Computed values

ωB97X-D3(BJ) predicts that gaseous NHBr2 (name: dibromoamine) has a N–H interatomic distance of 1.018 Å, a distance from central N to ligand Br of 1.881 Å, a Br–N–Br interatomic angle of 111 deg and an angle Br-N-H of 103 deg. r2SCAN+rVV10 predicts that lone yttrium adatom on suspended monolayer 1H-MoS₂ with a molybdenum monovacancy (at its deepest site) has an absolute out-of-plane displacement from the sheet mid-plane of 0.00 Å, a net atomic charge of Y from Bader analysis of 1.80 e, a Hirshfeld spin moment of Y of 0.07 Bohr magnetons, a M_tot of 1 Bohr magnetons, a minimum Y–S separation of 2.62 Å and a minimum Y–Mo separation of 3.29 Å. HSE06 on r2SCAN+rVV10 geometries predicts that polar orthorhombic (Pca21) ZrO₂ with Y on 6.25% of the cation sites and compensating vacancies on 1.56% of the O sites ((111) film at +2% biaxial strain, one quasi-random Zr30Y2O63 cell, uniform polarization reversal with the polar and spacer layers swapping roles) (remark: not checked against measurements) has a polarization reversal barrier of 13.3 meV per formula unit. rev-vdW-DF2//r2SCAN+rVV10 gives the reaction RuCpEt(CO)2 → Ru(C5H5)Et(CO)* + CO* (RuCpEt(CO)2 = dicarbonyl(cyclopentadienyl)(ethyl)ruthenium) at a full inhibitor layer of butanethiol (bound by BuSH → C4H9S* + ½ H2; 5.7 per nm²) on clean Ru(0001) (1.57 nm² cell) (remark: not checked against measurements; a structure isn't fully relaxed; a surface atom is drawn up, over an unknown barrier; from a constrained structure, not a true saddle; the inhibitors move aside, over an unknown barrier) an apparent activation energy relative to the separated reactants of 5.36 eV, a reaction barrier from the adsorbed state of 5.66 eV and a change in transition-state energy due to the inhibitor (inhibited − uninhibited, most favorable site on each) of 8.01 eV.